DFT results

At the r2SCAN meta-GGA level, Pd5In (Cmmm) shows a density of states within about 0.2 eV of the Fermi level of 0.845 states/eV per atom.

According to DFT (PBEsol), Al3InN2As2 (Cm) (at 1.5 GPa) has a density of states within about 0.2 eV of the Fermi level of 0.075 states/eV per atom.

At the WC level, anti-ThCr2Si2-type BiGd2O2 shows a density of states within about 0.2 eV of the Fermi level of 0.140 states/eV per atom, a spin polarisation near the Fermi level of -10.61 % and a largest spin moment on one atom of 6.872 μB.

According to r2SCAN+rVV10, titanium(IV) selenide (R-3m) (at 4 GPa) has a density of states within about 0.2 eV of the Fermi level of 0.269 states/eV per atom and a mean Fermi velocity of 4.063 10⁵ m/s.

At the DFT (PBEsol) level, Ga3FeSc3Ge2 (P-62m) (-1% biaxial strain in the (10-10) plane) shows a density of states within about 0.2 eV of the Fermi level of 0.364 states/eV per atom, an energy relative to the unstrained cell of 2.306 meV/atom and a mean in-plane stress, positive in tension of -2.193 GPa.

According to OFR2, Al5Ni4Ru (P4/mmm) (+1.5% uniaxial strain along [001], other dimensions held) has a density of states within about 0.2 eV of the Fermi level of 0.454 states/eV per atom.

At the LAK level, Ru3HfC (Pm-3m) (+0.8% biaxial strain in the (110) plane) shows a density of states within about 0.2 eV of the Fermi level of 0.265 states/eV per atom.

At the DFT (PBEsol) level, Au3Pt5 (R-3m) (remark: doubtful) shows a density of states within about 0.2 eV of the Fermi level of 0.842 states/eV per atom.

According to r2SCAN meta-GGA, Mn5Ta4Y (P4/mmm) has a density of states within about 0.2 eV of the Fermi level of 0.632 states/eV per atom, a spin polarisation near the Fermi level of -43.55 % and a largest spin moment on one atom of 2.647 μB.

At the LDA (VWN) level, InPd2Hf (P4/mmm) shows a density of states within about 0.2 eV of the Fermi level of 0.519 states/eV per atom and a mean Fermi velocity of 4.072 10⁵ m/s.

According to HSE06 hybrid DFT, SnMg (Pm-3m) has a density of states within about 0.2 eV of the Fermi level of 0.400 states/eV per atom.

At the r2SCAN+rVV10 level, PbInS3 (C2/m) shows a density of states within about 0.2 eV of the Fermi level of 0.081 states/eV per atom.

At the DFT (PBEsol) level, Zn4LiBa5 (P4/mmm) shows a density of states within about 0.2 eV of the Fermi level of 0.903 states/eV per atom, a shear modulus (Hill average) of 13.64 GPa, a Young's modulus (Hill average) of 33.28 GPa, an elastic constant C11 of 36.93 GPa, an elastic constant C12 of 12.73 GPa and an elastic constant C13 of 13.23 GPa.

According to LAK, fluorite-type titanium(II) hydride (-1% uniaxial strain along [110]) has a density of states within about 0.2 eV of the Fermi level of 0.392 states/eV per atom, a mean Fermi velocity of 2.363 10⁵ m/s, an energy relative to the unstrained cell of -3.320 meV/atom and a uniaxial stress, positive in tension of 1.517 GPa.

According to AM05, VMoZrN3 (Imm2) has a density of states within about 0.2 eV of the Fermi level of 0.619 states/eV per atom.

At the DFT-LDA level, full-Heusler ZrCo2Ga (Fm-3m) shows a density of states within about 0.2 eV of the Fermi level of 0.750 states/eV per atom, a mean Fermi velocity of 2.480 10⁵ m/s, a spin polarisation near the Fermi level of 21.42 % and a largest spin moment on one atom of 0.389 μB.